AgSbSe3 in Cmcm, orthorhombic by r²SCAN => lattice constant a 4.034 Å, lattice constant b 14.28 Å, lattice constant c 8.756 Å, density 6.145 g/cm³, mean distance to the nearest neighbour 2.577 Å, mean distance from Se to its nearest neighbour 2.483 Å